First-principles data

According to transition-state theory on optB88-vdW//r2SCAN+rVV10 (no better than guessing on published processes), the initial uptake of MoO2Cl2 after the inhibitor (dimethylamino)trimethylsilane (100 Pa; a layer with a one-molecule gap in each cell wherever it stays) on Si(110), with one H on each top Si atom versus amorphous HfO2 with 6.7 OH per nm² (precursor at 10 Pa) (remark: r2SCAN+rVV10 missed its lab check on sticking probabilities; first steps on ideal surfaces, not a film's selectivity; one patch of a glass that a learned potential made; the limits are for a further step that takes 1 s or no time; this approach missed its lab check on selectivity) has a lower limit of log10 of the uptake rate on H-terminated Si(110) over that on HfO2 (250 °C) of -10.6 and a upper limit of log10 of the uptake rate on H-terminated Si(110) over that on HfO2 (250 °C) of -9.